AcO (F-43m) by r2SCAN+rVV10 => shear elastic modulus 38 GPa, modulus of elasticity in tension 98 GPa
Sc₃Ti₅N₅ (C2/m, no. 12) by r²SCAN => shear elastic modulus 122 GPa, modulus of elasticity in tension 298 GPa
NaLa₂Lu₃ (P3̄m1, no. 164) by r²SCAN => shear elastic modulus 13 GPa, modulus of elasticity in tension 34 GPa
LaI2Br (Cmcm) by r2SCAN+rVV10 => shear elastic modulus 7 GPa, modulus of elasticity in tension 17 GPa